Simulation summary

We ran PBEsol on a single Au adatom on Ti(0001) under 1.5% of biaxial compression (remark: the program warned about an electronic state) and found that its distance to the nearest Ti atom (at the easiest hop's saddle) is 2.60 Å, its height above the clean surface's outermost atom (at the easiest hop's saddle) is 1.94 Å and its magnitude of its Hirshfeld spin moment (at the easiest hop's saddle) is 0.01 μB.
When an O atom (bonded to 2 In and 2 Zn; 2.78 Å from the defect) at an O vacancy holding two H (charge 0; as two H on metals; the missing O was bonded to 1 In and 3 Zn; nearest metals In at 2.0 Å, Zn at 2.1 Å, Zn at 2.1 Å, Zn at 2.3 Å and In at 3.3 Å) in amorphous In-Zn oxide (In:Zn = 1:3) is calculated with HSE06 on r2SCAN geometries (remark: such values missed their lab check; a learned potential made the glass), the quadrupole coupling C_Q of ¹⁷O is 2.20 MHz.
We ran PBEsol on nickel [Fm-3m, cubic] (sheared along [110] on (001), cell otherwise free to relax) (remark: not checked against measurements; in PBEsol an instability sets in before the peak) and found that its engineering shear strain at the peak stress is 21 %.
When Rh(Al) in alpha-aluminum oxide (charge -2, spin 1, about C3 symmetry, nucleus: O with 3 Al at 1.76 to 1.88 Å and 1 Rh at 2.13 Å, 2.13 Å from the atom with the most spin, mean of 3 alike) is calculated with PBEsol on HSE06 geometries, the isotropic ¹⁷O hyperfine coupling a is -22.5 MHz, the axial ¹⁷O hyperfine coupling b (A∥ = a + 2b) is -5.46 MHz, the quadrupole coupling eQVzz/h of ¹⁷O is 1.81 MHz and the net spin on the atom (in its Voronoi cell) is 0.065 electrons.
We ran PBEsol on HSE06 geometries on F(i)–Mn(Ga) in wurtzite gallium nitride (charge 0, spin 3/2, about Cs symmetry, nucleus: Ga with 4 N at 1.94 to 1.98 Å, 3.22 Å from the atom with the most spin, mean of 2 alike) (remark: the isotropic part lacks core polarization) and found that its isotropic ⁶⁹Ga hyperfine coupling a is 21.4 MHz and its axial ⁶⁹Ga hyperfine coupling b (A∥ = a + 2b) is 1.48 MHz.
We ran r2SCAN ΔSCF on HSE06 geometries on a Si atom (bonded to 1 H at 1.46 Å and 3 C at 1.87 to 1.92 Å; bonded to the added H; 0.8 Å into the 4H-SiC from the interface at the Si face (0001) of 4H-SiC) at an O vacancy with added 2 H (charge 0; 1.0 Å into the amorphous SiO2 from the interface at the Si face (0001) of 4H-SiC) in a stack of SiO2 on the (0001) and (000-1) surfaces of 4H-SiC (remark: atoms' shifts narrowly missed their lab check; one small model of the interface; the frozen core made Si's shifts 12% too large in test molecules) and found that its core-level Si 2p binding-energy shift (relative to the mean line inside the 4H-SiC without the defect) is -0.18 eV.
When an O atom (bonded to 2 Ga and 2 Zn; 3.10 Å from the defect) at an O vacancy (charge 0; the missing O was bonded to 1 In and 2 Ga; nearest metals Ga at 1.6 Å, In at 1.9 Å, Ga at 2.4 Å, Zn at 2.8 Å and In at 3.6 Å) in amorphous oxide with a metal composition of In:Ga:Zn = 1:2:1 is calculated with r2SCAN (remark: not checked against measurements; a learned potential made the glass; with the core hole its sign may differ), the initial-state O 1s binding-energy shift (relative to its element's mean in the defect-free film) is -0.28 eV and the initial-state O 1s binding-energy shift (relative to the same atom without the defect) is -0.23 eV.
We ran LAK on r2SCAN geometries on an O atom (bonded to 2 In and 1 Ga; 2.79 Å from the defect) at interstitial H (charge -1; as H on metal; nearest metals In at 1.9 Å, In at 2.2 Å, Ga at 2.8 Å, Zn at 2.9 Å and In at 2.9 Å) in amorphous oxide with a metal composition of In:Ga:Zn = 3:1:1 (remark: such values missed their lab check; a learned potential made the glass; usually not the lowest form at this charge) and found that its quadrupole coupling C_Q of ¹⁷O is 5.30 MHz.